compound; symmetry; case; theory; result
monoclinic Y8WSi7O28; Cm; -; r2SCAN0; atomic volume 13.2 A^3/atom
rhombohedral InSiSe3; R-3; -; HSE06; calculated direct band gap 2.11 eV
cubic ordered Ta0.25Nb0.75C; Pm-3m; -; r2SCAN+rVV10; atomic volume 11.2 A^3/atom
Y8CN3; R-3m; (01-12) surface; r2SCAN; E_surf 1.01 J/m^2
orthorhombic MgIn2O4; Imma; -; r2SCAN; optical dielectric constant calculated with r2SCAN 3.99
monoclinic Cu2HgSnTeSe3; Cm; -; r2SCAN+rVV10; atomic volume 25.6 A^3/atom
cubic Zr4BN3; Pm-3m; -; r2SCAN; bulk modulus 234 GPa
orthorhombic TiSnSb; Fddd; -; PBEsol; "ρ 7.55 g/cm³; energy above the convex hull of competing phases -13 meV atom⁻¹; total DOS at the Fermi energy 0.56 per eV per atom"
monoclinic Pd3Au2; C2/m; -; r2SCAN; "ρ 14.84 g/cm³; energy above the convex hull of competing phases 6 meV atom⁻¹; cohesive energy 3.89 eV per atom; total DOS at the Fermi energy 1.01 per eV per atom"
Ba3NiO4; R-3c; (0001) surface; r2SCAN; adsorption energy of NH3 at a cation site -0.51 eV
tetragonal Ba8HfTi7O24; I4/mmm; -; r2SCAN; ΔE_f -3.43 eV per atom
orthorhombic Tb4ZnSi3; Imm2; spin polarization neglected; r2SCAN; ΔE_f -0.80 eV per atom